1. α-quartz silicon(IV) oxide, N–Ge complex (NO–GeSi), C1 geometry, q = +1: r²SCAN N-Si bond distance at the defect site 1.795 Å, total spin magnetic moment 2 μB
2. a-Si₃N₄ with an areal density of 4.3 per nm² for NH₂ and 4.3 per nm² for NH, reaction [C6H4N3]* + MoO2Cl2 → Cl* + [C6H4N3]MoO2Cl at a full inhibitor layer of benzotriazole (bound by benzotriazole + NH2* → C6H4N3* + NH3; 3.4 per nm²), less one molecule per cell,, 1.16 nm² surface unit cell: r2SCAN+rVV10 (remark: not checked against measurements; from a constrained structure, not a true saddle; its edge-sharing tetrahedra may be unusually reactive; one patch of a glass that a learned potential made; the slab has a lower form) ETS − E(separated reactants) -0.03 eV, ΔE‡ (from the adsorbed state) 1.18 eV
3. Al-terminated C2/m CuAl(001) with a flat, clean surface, cut with its top layer 0.22 Å above the next (Al) layer, termination variant 1, primitive surface cell, cell with β = 125°: r2SCAN + Boltzmann transport (remark: this method missed its lab check on pure metals; the bare face reconstructs in a wider cell) 1 - p (0 for a specular surface) 0.453, current-direction-averaged slope of film resistivity versus inverse thickness per surface, thick-film limit 10.63 μΩ cm nm, dρ/d(1/t) per surface in the thick-film limit, J ∥ [010] 5.31 μΩ cm nm, dρ/d(1/t) per surface in the thick-film limit, J ∥ [100] 15.86 μΩ cm nm, complement of the specularity parameter, 1 - p, before structural relaxation (0 for specular scattering) 0.443, fully diffuse value of one surface's contribution to (ρ − ρ0)d in a thick film 23.45 μΩ cm nm
4. amorphous InGaO_x (In/Ga = 1/1), O atom (bonded to 2 In and 2 Ga; 3.44 Å from the defect) at interstitial H (charge +1; as a hydroxyl; nearest metals In at 2.6 Å, Ga at 2.8 Å, In at 2.8 Å, Ga at 3.0 Å and Ga at 3.0 Å): r²SCAN (remark: such values missed their lab check; a learned potential made the glass) ¹⁷O quadrupolar coupling constant C_Q 4.15 MHz, quadrupole asymmetry parameter η 0.15
5. wurtzite GaN (P63mc), Al on Ga's site: r2SCAN with HSE06 band edges only stable charge state 0.00 e
6. isolated system of one neutral chlorine atom and one neutral thallium atom, lowest-energy state found, μ > 0 for Tl(δ+) polarity: scalar-relativistic r2SCAN dipole at 1.3 Å internuclear separation -1.49 D, dipole at 1.4 Å internuclear separation -1.71 D, dipole at 1.5 Å internuclear separation -1.70 D, dipole at 1.6 Å internuclear separation -1.47 D, dipole at 1.8 Å internuclear separation -0.54 D, dipole at 2 Å internuclear separation 0.77 D
7. CH₂C* → CHC* + H* on the Si/Ti-terminated C54-TiSi₂(131) surface (lattice parameters a < b < c): RPBE//rev-vdW-DF2 reaction barrier measured from the adsorbed reactant 1.20 eV
8. (N₂)_i in amorphous In–Ga–Zn–O (In:Ga:Zn = 1:2:1), cavity-adjacent site, molecular η¹-N₂ when q = 0, terminal N not metal-coordinated, bound N at r(In–N) = 2.50 Å, EC − EF = 0, relative to N₂(g): r²SCAN (remark: a learned potential made the glass; not checked against measurements; without dispersion; one site in one model) charged-state formation energy (q = 0) 0.47 eV
9. gaseous Ru(C4H6)(CO)2, name: (butadiene)dicarbonylruthenium: ωB97M-V without VV10//ωB97X-D3(BJ) permanent electric dipole moment 2.34 D
10. amorphous Ga-Zn oxide (Ga:Zn = 1:2), O atom (bonded to 1 Ga and 2 Zn; 3.15 Å from the defect) at interstitial H (charge -1; as a hydroxyl; nearest metals Ga at 2.3 Å, Ga at 2.5 Å, Ga at 2.6 Å, Zn at 3.1 Å and Zn at 3.1 Å): HSE06 on r2SCAN geometries (remark: such values missed their lab check; a learned potential made the glass; metals trap two of the electrons, and in HSE06 such forms are almost never as stable as charge +1) ¹⁷O quadrupolar coupling constant C_Q 4.82 MHz
11. cluster of 3 Pt atoms on freestanding single-layer MoS₂ with one S vacancy per 16 top-layer S sites, unreacted on the surface: r2SCAN+rVV10 (remark: this method missed its lab check) energy of the heaped or upright form less the flat-lying form 0.78 eV
12. C (carbon) (#227), H–Mg complex (Hᵢ–Mg_C), charge -1, atom: Mg with 1 H at 1.56 Å and 10 C at 1.78 to 2.51 Å, part of the defect: HSE06 ΔSCF on r2SCAN geometries (remark: such values missed their lab check, which had only other elements; the frozen core may make Mg's shifts 10 to 20% too large) Mg 2p BE shift referenced to the magnesium-on-carbon defect with charge -2 2.67 eV
13. La3Pt4Zn4 (Immm), r2SCAN structure, axes a < b < c: r2SCAN + SOC Sharvin conductance per unit area through the (111) plane 0.424 ×10¹⁵ S/m²
14. gas-phase ligand exchange Pt(CH3)3Cp + AlH3 → PtH(CH3)2Cp + AlH2(CH3): ωB97M-V//ωB97X-D3(BJ) (remark: not checked against measurements) ΔHTS (298 K, singlet, step 2 of 2, vs. separated reactants) -14.8 kJ mol⁻¹
15. amorphous Ta₂O₅ with 4.7 OH/nm², reaction [C2H3O2]* + Ru(tmm)(CO)3 → [C2H3O2]Ru(tmm)(CO)2* + CO (Ru(tmm)(CO)3 = tricarbonyl(trimethylenemethane)ruthenium) at a full inhibitor layer of acetic acid (bound by AcOH + OH* → C2H3O2* + H2O; 3.9 per nm²), less one molecule per cell,, 1.27 nm² surface unit cell: rev-vdW-DF2//r2SCAN+rVV10 (remark: not checked against measurements; from a constrained structure, not a true saddle; one patch of a glass that a learned potential made; the slab has a lower form) ETS − E(separated reactants) 0.86 eV, ΔE‡ (from the adsorbed state) 1.87 eV
16. added Li atom in a-Ta₃N₅, net charge +1, mean of the cells: DD-PBE0 on r2SCAN geometries (remark: not checked against measurements; a learned potential made the glass; a lower path may be missing) migration energy barrier to a distance of 10 Å, referenced to the lowest site 2.08 eV